At the r2SCAN meta-GGA level, an O vacancy with added S near the interface of amorphous HfO2 on amorphous In2O3 (2.0 Å into the amorphous HfO2 from interface 1) (remark: one site in one model; a lower state of another sort isn't counted; a lower structure may be missing; includes a wider rearrangement of the stack; not checked against measurements) shows a binding energy (positive if bound) relative to a free S atom (Fermi level at the VBM of amorphous In2O3) of 7.26 eV and a binding energy (positive if bound) relative to a free S atom (Fermi level at mid-gap of amorphous In2O3) of 5.01 eV.